Formula & System & Theory & Remark & Quadrupole coupling C_Q of ⁷¹Ga [MHz] \\
\hline
low-density amorphous InGaZnO$_{4}$ (5.53 g/cm³) & Ga atom (bonded to 5 O; 3.69 Å from the defect) at an O vacancy (charge +2; the missing O was bonded to 2 In and 1 Ga; nearest metals In at 2.1 Å, In at 2.5 Å, Ga at 2.6 Å, Ga at 3.2 Å and Zn at 3.6 Å) & LAK on r2SCAN geometries & such values missed their lab check; a learned potential made the glass; includes a lasting rearrangement of the glass & 11.0 \\